When a C atom (in C2H6Al; bonded to 3 H and Al; one of 2 alike) of reacted AlHMe2 (split into C2H6Al (on O) and H (on Si)) on amorphous SiO2 with 4.1 OH per nm² (coverage 0.69 per nm²) is calculated with r2SCAN ΔSCF on r2SCAN+rVV10 geometries (remark: not checked against measurements; one small patch, and a learned potential made the glass; the surface is metastable, as it has a lower form; other products may be lower), the core-level C 1s binding-energy shift (relative to C bonded to 3 H and Al in gaseous AlHMe2) is -0.86 eV, the initial-state part of the C 1s shift (relative to C bonded to 3 H and Al in gaseous AlHMe2) is -0.09 eV and the final-state (screening) part of the C 1s shift (relative to C bonded to 3 H and Al in gaseous AlHMe2) is -0.77 eV. When a C atom (bonded to O and 2 C; one of 2 alike) of intact adsorbed acetylacetone (enol) on amorphous HfO2 with 6.7 OH groups/nm² (coverage 0.84 per nm²) is calculated with HSE06 ΔSCF on r2SCAN+rVV10 geometries (remark: not checked against measurements; one small patch, and a learned potential made the glass; less sure, as electrons probably drifted into a level that the hole pulls down), the core-level C 1s binding-energy shift (relative to C bonded to O and 2 C in gaseous Hacac, 1.25, 1.43 and 1.50 Å from its heavy neighbours) is -0.49 eV. We ran PBEsol ΔSCF on r2SCAN+rVV10 geometries on a C atom (bonded to 2 H and 2 C; one of 2 alike) of intact adsorbed Ru(EtCp)2 on pristine ruthenium (0001) substrate (coverage 0.99 per nm²) (remark: not checked against measurements; at best metastable, as a reacted form is lower) and found that its core-level C 1s binding-energy shift (relative to C bonded to 2 H and 2 C in gaseous Ru(EtCp)2, after adding the adsorbate-free surface's work function) is -0.30 eV.